When the (001) facet of HfVGe in I4/mmm is calculated with DFT (PBEsol), the work function is 3.23 eV.
When the (001) facet of TaBe in Cmcm is calculated with DFT (PBEsol), the work function is 4.20 eV.
We ran DFT (r2SCAN) on the (110) surface of NaTl in Fd-3m and found that its work function is 3.16 eV.
We ran DFT (r2SCAN) on the (201) facet of CuAsTe in Pnma and found that its work function is 4.71 eV.
We ran DFT (r2SCAN) on the (111) facet of Ra5YO6 in C2/m and found that its work function is 2.20 eV.
When the (121) facet of NiPt4 in I4/m is calculated with DFT (r2SCAN), the work function is 5.46 eV.
When the (0001) facet of ZrTe2 in P-3m1 is calculated with vdW-DF3-opt2, the work function is 5.11 eV.
We ran DFT (r2SCAN) on the (116) surface of Ti4Ga2AlGe5 in I-4m2 and found that its work function is 4.32 eV.
When the (112) surface of BaMg9Ag2 in I41/amd is calculated with DFT (r2SCAN), the work function is 3.35 eV.
When the (010) facet of La5RuPb2 in Pbam is calculated with r2SCAN+rVV10, the work function is 2.96 eV.
We ran DFT (r2SCAN) on the (10-1) surface of Sr2ReN3 in C2/c and found that its work function is 2.20 eV.
When the (001) facet of Zr2Ti3Si4 in P2_1/c is calculated with DFT (r2SCAN), the work function is 3.64 eV.
We ran DFT (r2SCAN) on the (10-10) surface of Ti6N in P-31m and found that its work function is 3.27 eV.
When the (112) facet of CaTiPd6 in P4/mmm is calculated with DFT (r2SCAN), the work function is 4.18 eV.
When the (211) facet of CaPdCu in Imma is calculated with DFT (r2SCAN), the work function is 3.19 eV.
When the (01-15) surface of Sc3S2 in R-3m is calculated with r2SCAN+rVV10, the work function is 3.16 eV.
We ran DFT (PBEsol) on the (100) facet of DyP in Fm-3m and found that its work function is 4.18 eV.
We ran DFT (r2SCAN) on the (130) surface of Ti3PN in Cmcm and found that its work function is 3.78 eV.
We ran DFT (r2SCAN) on the (104) surface of ThCu2Si2 in I4/mmm and found that its work function is 3.74 eV.
We ran r2SCAN+rVV10 on the (001) facet of ThMo2Ge2C in P4/mmm and found that its work function is 3.11 eV.
When the (103) facet of Mg2PdAg in P4/mmm is calculated with DFT (r2SCAN), the work function is 3.89 eV.
When the (100) facet of LiCoN in Pmma is calculated with DFT (r2SCAN), the work function is 4.43 eV.
We ran DFT (r2SCAN) on the (110) facet of Ca2Pd2Sb in C2/c and found that its work function is 2.34 eV.
When the (010) facet of MgCuZn in Imma is calculated with DFT (r2SCAN), the work function is 4.03 eV.
We ran DFT (r2SCAN) on the (0001) surface of GdCd3 in P63/mmc and found that its work function is 3.75 eV.
When the (114) surface of Mn3Co4Al in I4/mmm is calculated with DFT (r2SCAN), the work function is 4.52 eV.
We ran DFT (r2SCAN) on the (02-21) facet of Nb4Ru in R-3m and found that its work function is 3.74 eV.
When the (110) surface of CaCu2Si in Pnma is calculated with DFT (r2SCAN), the work function is 3.13 eV.
When the (10-10) facet of Nb2InC MAX phase in P6_3/mmc is calculated with DFT (r2SCAN), the work function is 4.02 eV.
When the (110) facet of Sc5Bi4Se in I4/mmm is calculated with r2SCAN+rVV10, the work function is 3.95 eV.
We ran r2SCAN+rVV10 on the (110) facet of KAgSn3 in I4mm and found that its work function is 3.70 eV.
We ran DFT (r2SCAN) on the (130) facet of Os2Ir in Cmcm and found that its work function is 5.23 eV.